Simulation summary

Compound	Functional	Remark	Result
bond scission of adsorbed NHNH that gives NHN* and H* on ruthenium (10-11)	harmonic transition-state theory on rev-vdW-DF2	this method missed its lab check on barriers	log10(k_f/s⁻¹) at 200 °C 4.5; log10(k_f/s⁻¹) at 300 °C 6.0; log10(k_f/s⁻¹) at 400 °C 7.2; 300 °C reverse rate constant per site at unit coverages, log10(k/s⁻¹) 3.5; log10 of the probability of reaction per surface impingement from the gas at 300 °C 0.0
the reaction N(CH3)2* + NH3* → HN(CH3)2* + NH2* on Mo(110)	harmonic transition-state theory on rev-vdW-DF2	this method missed its lab check on barriers	log10 of the forward rate coefficient in s⁻¹ per surface site at 200 °C, for unit coverages of the reactants 5.0; log10 of the forward rate coefficient in s⁻¹ per surface site at 300 °C, for unit coverages of the reactants 6.3; log10 of the forward rate coefficient in s⁻¹ per surface site at 400 °C, for unit coverages of the reactants 7.2; 300 °C reverse rate constant per site at unit coverages, log10(k/s⁻¹) 6.5
CH2N(CH2)CHC* ⟶ CH2N(CH)CHC* + H* at the Ni-terminated (100) facet of δ-phase Ni2Si (lattice constants b < a < c)	harmonic transition-state theory on r2SCAN+rVV10//rev-vdW-DF2	the same calculation in rev-vdW-DF2 missed its lab check on barriers	log10(k_f/s⁻¹) at 200 °C 5.7; log10(k_f/s⁻¹) at 300 °C 7.0; log10(k_f/s⁻¹) at 400 °C 7.9; 300 °C reverse rate constant per site at unit coverages, log10(k/s⁻¹) 10.4
reaction CH* → C* + H* on Si-terminated IrSi(011) (axes b < a < c)	harmonic transition-state theory on RPBE//rev-vdW-DF2	the surface itself rearranges	log10(k_f/s⁻¹) at 200 °C -1.4; log10(k_f/s⁻¹) at 300 °C 1.2; log10(k_f/s⁻¹) at 400 °C 3.0; 300 °C reverse rate constant per site at unit coverages, log10(k/s⁻¹) 5.8